Task: estimate the r2SCAN+rVV10 result for Mo(100) slab, initially bare, with Br surface coverage of 5.1 atoms per square nanometre (lateral cell area of 0.79 nm²) (remark: r2SCAN+rVV10's magnetism here may be an artefact).
Answer: number of broken back bonds in the cell 0

Task: estimate the r2SCAN+rVV10 result for fluorinated anatase TiO2(101), with 5.2 terminal F and 5.2 bridging F per nm², after adsorbing 3.4 HF per nm² (lateral cell area of 1.16 nm²) (remark: a rebuilt layer, which a real surface needn't reach).
Answer: number of broken back bonds in the cell 5

Q: What does r2SCAN+rVV10 give for Ag(111) slab, initially bare, with H surface coverage of 13.9 atoms per square nanometre (lateral cell area of 0.86 nm²)?
A: The number of broken back bonds in the cell is 0.

Q: What does r2SCAN+rVV10 give for α-Al$_{2}$O$_{3}$(1-102) (initially bare) after replacement of 4.1 O/nm² with 2 F per O (lateral cell area of 1.22 nm²) (remark: a rebuilt layer, which a real surface needn't reach)?
A: The number of broken back bonds in the cell is 3.

Task: estimate the r2SCAN+rVV10 result for initially bare In0.5Ga0.5As(110), after adsorbing 11.0 Cl per nm² (1.46 nm² cell) (remark: a rebuilt layer, which a real surface needn't reach; the alloy is an ordered stand-in).
Answer: number of broken back bonds in the cell 15

Task: estimate the r2SCAN+rVV10 result for mono-H-terminated Ge(100)-(2×1) (one H bonded to each dimer atom) following adsorption of 0.8 HF per nm² (lateral cell area of 1.28 nm²) (remark: a rebuilt layer, which a real surface needn't reach).
Answer: number of broken back bonds in the cell 1